With r2SCAN+U, we obtain for orthorhombic CoPd3O6 (Cmmm) a mean Co spin moment together with the spin it induces in its surroundings of 3 μ_B.
With r2SCAN+U, we obtain for MgNiCoF6 (P-31c) a mean Ni spin moment together with the spin it induces in its surroundings of 2 μ_B and a mean Co spin moment together with the spin it induces in its surroundings of 3 μ_B.
With r2SCAN+U+rVV10, we obtain for trigonal NaBaCrCl6 (P312) a mean Cr spin moment together with the spin it induces in its surroundings of 3 μ_B.
With r2SCAN+U, we obtain for tetragonal BaCrF4 (I4/mcm) a mean Cr spin moment together with the spin it induces in its surroundings of 4 μ_B.
Calculations on RbCrP2Se4S3 (C2) with r2SCAN+rVV10 yield a mean Cr spin moment together with the spin it induces in its surroundings of 3 μ_B.
Calculations on EuLu2Po4 (P2/m) with r2SCAN+U yield a mean Eu spin moment together with the spin it induces in its surroundings of 6.97 μ_B.
Calculations on orthorhombic Tl2MnF5·H2O (Cmcm) with r2SCAN+U+rVV10 yield a mean Mn spin moment together with the spin it induces in its surroundings of 4 μ_B.
Calculations on Na2MgNiF6 (P21/c) with r2SCAN+U yield a mean Ni spin moment together with the spin it induces in its surroundings of 2 μ_B.
Calculations on monoclinic CaLaFeTaO6 (Pc) with r2SCAN+U yield a mean Fe spin moment together with the spin it induces in its surroundings of 4 μ_B.
Calculations on monoclinic CeFe2GeO6 (C2/m) with r2SCAN+U yield a mean Fe spin moment together with the spin it induces in its surroundings of 4 μ_B.
With DFT (r2SCAN), we obtain for orthorhombic VRhPd (Cmcm) a mean V spin moment together with the spin it induces in its surroundings of 0.74 μ_B.
With DFT (r2SCAN), we obtain for tetragonal Hf2MnCu (P4/mmm) a mean Mn spin moment together with the spin it induces in its surroundings of 1.94 μ_B.
Calculations on orthorhombic Sr2MnTiO5 (Ima2) with DFT (r2SCAN) yield a mean Mn spin moment together with the spin it induces in its surroundings of 4.92 μ_B.
Calculations on triclinic Na4NiPoO6 (P-1) with r2SCAN+U yield a mean Ni spin moment together with the spin it induces in its surroundings of 2 μ_B.
Calculations on monoclinic Y2AlCrO6 (P2_1/c) with r2SCAN+U yield a mean Cr spin moment together with the spin it induces in its surroundings of 3 μ_B.
With DFT (r2SCAN), we obtain for hexagonal Sm3FeGaS7 (P6_3) a mean Fe spin moment together with the spin it induces in its surroundings of 3.89 μ_B.
Calculations on monoclinic CaCu3Ga2Ru2O12 (C2/m) with DFT (r2SCAN) yield a mean Ru spin moment together with the spin it induces in its surroundings of 2.43 μ_B.
With r2SCAN+U, we obtain for rhombohedral MgNiGa4O8 (R3m) a mean Ni spin moment together with the spin it induces in its surroundings of 2 μ_B.
Calculations on monoclinic Na4CoPd3O8 (C2/m) with r2SCAN+U yield a mean Co spin moment together with the spin it induces in its surroundings of 1 μ_B.
Calculations on tetragonal Ba3Fe2O7 (I4/mmm) with DFT (r2SCAN) yield a mean Fe spin moment together with the spin it induces in its surroundings of 3.98 μ_B.
Calculations on tetragonal MgIrTaO6 (P4_2nm) with DFT (r2SCAN) yield a mean Ir spin moment together with the spin it induces in its surroundings of 1.8 μ_B.
With r2SCAN+U+rVV10, we obtain for monoclinic C4H6NiO6 (P2_1/c) a mean Ni spin moment together with the spin it induces in its surroundings of 2 μ_B.
With DFT (r2SCAN), we obtain for hexagonal NbCrIr6 (P-6m2) a mean Cr spin moment together with the spin it induces in its surroundings of 1.3 μ_B.
Calculations on hexagonal K3NaOs2O9 (P6_3/mmc) with DFT (r2SCAN) yield a mean Os spin moment together with the spin it induces in its surroundings of 0.94 μ_B.